First-principles data

crystal & symmetry & system & theory & remark & result \\
\hline
Lu4Te3S4 & C2/m & - & r2SCAN & - & mean bond length at the S site for 4-fold coordination 2.676 angstrom \\
HgZn5Te6 & P3m1 & neutral tellurium vacancy (site 4 of 6), 36-atom simulation cell & PBEsol & - & calculated widest gap in the density of states around E_F 0.616 eV; calculated energy of the lowest unoccupied state relative to the highest occupied state 0.616 eV \\
(110) Nb4Ru5Zn surface & P4/mmm & 6.7 Å thick film & vdW-DF2 & - & work function φ 4.8 eV \\
HfB12 & Fm-3m & - & r2SCAN & - & near-Fermi-level density of states (DOS, window half-width ≈ 0.4 eV) 0.093 states/eV per atom \\
As2Se3 & P-3m1 & two-dimensional (2D) nanosheet, number of layers: 2 & rVV10 & - & electron affinity χ 5.0 eV \\
(100) orthorhombic LaYO3 surface & Pnma & 6.0 Å thick film & HSE06 & - & calculated smallest direct gap 4.196 eV \\
(11-20) ordered K1.5Na1.5Bi surface & P3m1 & 14.1 Å thick film & r2SCAN & - & valence band maximum below the vacuum level 2.7 eV \\
(100) WAlO4 surface & Cmmm & 6.3 Å thick film & r2SCAN & - & near-Fermi-level density of states (DOS, window half-width ≈ 0.2 eV) 0.133 states/eV per atom \\
Mg2HfPt3 & P-3m1 & - & HSE06 & - & calculated band-gap energy 0.0 eV \\
Ba4GeTeI2 & P2/m & neutral germanium-on-tellurium antisite, relative to the pure elements, supercell of 32 atoms & r2SCAN & - & ΔE_f 3.5 eV \\
HfTaSe2Te2 & P2/m & - & HSE06+D3(BJ) & - & calculated band-gap energy 0.0 eV \\
La6RhCo2 & P-31m & zirconium replacing lanthanum, 1 out of 18 & HSE06 & - & near-Fermi-level density of states (DOS, window half-width ≈ 0.4 eV) 0.730 states/eV per atom \\
Mg6PtGa2 & P-62m & copper replacing platinum, 25% Cu-doped & LDA & - & near-Fermi-level density of states (DOS, window half-width ≈ 0.4 eV) 0.344 states/eV per atom \\
(10-10) LaYP2 surface & R-3m & 10.6 Å thick film & HSE06 & - & valence band maximum below the vacuum level 3.6 eV \\
Ca4PdAu2Ag & R-3m & neutral gold vacancy, relative to the pure elements, supercell of 32 atoms & r2SCAN & - & ΔE_f 1.7 eV \\
(110) La4YAu5 surface & P4/mmm & 5.2 Å thick film & HSE06 & doubtful: it includes the strain energy of another functional's geometry & surface formation energy 0.8 J/m² \\